Computed values

Task: estimate the SevenNet-l3i5 (machine-learned potential) result for SnSi2 (#74).
Answer: volume 25.0 Å³/atom

Task: estimate the PET-OMat-S (machine-learned potential) result for NiCo4Si10 (#87).
Answer: volume 12.8 Å³/atom

Task: estimate the PET-MAD-S 1.6+D3(BJ) (machine-learned potential) result for Y2Sc2AlN5 (Cm) (-2.4% uniaxial strain along [100]).
Answer: energy relative to the unstrained cell 7.469 meV/atom and uniaxial stress, positive in tension -8.350 GPa

Task: estimate the SevenNet-l3i5 (machine-learned potential) result for BiGaO3 (P63/mmc) (remark: without LO-TO splitting).
Answer: top optical phonon 633 cm-1